DFT results

## Ir₅Pt (#123)
DFT (r2SCAN) results
worst-axis ρ0λ: 6.01 ×10⁻¹⁶ Ω m²

## MnFe2 (C2/m)
DFT (r2SCAN) results
worst-axis ρ0λ: 38.8 ×10⁻¹⁶ Ω m²

## SrAu2GaSn (I-4m2)
DFT (r2SCAN) results
worst-axis ρ0λ: 21.6 ×10⁻¹⁶ Ω m²

## Sc2NbMn5B2 (P4/mbm)
DFT (r2SCAN) results
worst-axis ρ0λ: 44.4 ×10⁻¹⁶ Ω m²
transport spin polarization: 38 %

## Mg₃Zn₅Ga₂ (#15)
DFT (r2SCAN) results
worst-axis ρ0λ: 18.6 ×10⁻¹⁶ Ω m²

## MnNiSi₂ (#4)
DFT (r2SCAN) results
worst-axis ρ0λ: 134 ×10⁻¹⁶ Ω m²

## PdAg₃Zn₆ (#11)
DFT (r2SCAN) results
worst-axis ρ0λ: 13.0 ×10⁻¹⁶ Ω m²

## Hf₆O (#162)
DFT (r2SCAN) results
worst-axis ρ0λ: 31.6 ×10⁻¹⁶ Ω m²

## Rb₂YbP₂O₇ (#15)
DFT (r2SCAN) results
worst-axis ρ0λ: 456 ×10⁻¹⁶ Ω m²

## Ag₃Mn₂Br₈ (#12)
r2SCAN+U+rVV10 results
worst-axis ρ0λ: 826 ×10⁻¹⁶ Ω m²
transport spin polarization: 100 %

## Mn₂NbGa (#123)
DFT (r2SCAN) results
worst-axis ρ0λ: 56.4 ×10⁻¹⁶ Ω m²

## Sr₄LaTe₅ (#139)
r2SCAN+rVV10 results
worst-axis ρ0λ: 409 ×10⁻¹⁶ Ω m²